{"formula": "rhombohedral Pb2Be2S3Se", "sg": "R3m, rhombohedral", "xc": "DFT-PBEsol", "hole eff. mass (directional harmonic avg.) [m_e]": 0.376}
{"formula": "C10H2F4O2S", "sg": "P-1", "xc": "HSE06+D3", "remark": "doubtful", "hole eff. mass (directional harmonic avg.) [m_e]": 6.677}
{"formula": "CBr4N2S3", "sg": "Pna21", "case": "at 1 GPa", "xc": "rVV10", "remark": "doubtful", "hole eff. mass (directional harmonic avg.) [m_e]": 2.328}
{"formula": "monoclinic Ag3HfF7", "sg": "Cm, monoclinic", "xc": "DFT-r2SCAN", "remark": "doubtful", "hole eff. mass (directional harmonic avg.) [m_e]": 8.083}
{"formula": "triclinic C18H8B2N4O4", "sg": "P-1, triclinic", "case": "P = 2 GPa", "xc": "DFT (LDA)", "remark": "doubtful", "hole eff. mass (directional harmonic avg.) [m_e]": 0.900}
{"formula": "triclinic C4H5N3O2", "sg": "P1, triclinic", "case": "+3% [100] uniaxial strain, lateral dimensions fixed", "xc": "r2SCAN+rVV10", "hole eff. mass (directional harmonic avg.) [m_e]": 1.517}
{"formula": "rhombohedral LaCuF6", "sg": "R-3m, rhombohedral", "xc": "PBEsol+SOC", "remark": "doubtful", "hole eff. mass (directional harmonic avg.) [m_e]": 1.504}
{"formula": "InAl3As2P2", "sg": "P3m1", "case": "-1% uniaxial strain along [11-20]", "xc": "DFT-r2SCAN", "hole eff. mass (directional harmonic avg.) [m_e]": 0.356, "energy difference ΔE with respect to the unstrained lattice [meV/atom]": 0.846, "stress along the uniaxial loading direction (positive for tension) [GPa]": -1.177}
{"formula": "Pb3Hg2S4Te", "sg": "Imm2", "case": "on the lattice of Cd3Hg2S4Te", "xc": "DFT-PBEsol", "hole eff. mass (directional harmonic avg.) [m_e]": 1.281}
{"formula": "cubic BaSiCl6", "sg": "Fm-3m, cubic", "xc": "MGGAC", "remark": "doubtful", "hole eff. mass (directional harmonic avg.) [m_e]": 3.232}
{"formula": "monoclinic Ir2Sn2SeS", "sg": "Pc, monoclinic", "case": "+2.4% equibiaxial strain in (010), other strain components zero", "xc": "r2SCAN+rVV10+SOC", "hole eff. mass (directional harmonic avg.) [m_e]": 0.249}
{"formula": "Na2SrSiSe4", "sg": "I-42m", "xc": "WC", "hole eff. mass (directional harmonic avg.) [m_e]": 0.943}